Within r2SCAN, KCrVOS$_{2}$ in #74 is found to have a largest atomic moment of 2.23 μB, a magnetisation of 0.00 T and a lead of parallel spins over the best other order of -211 meV per magnetic atom.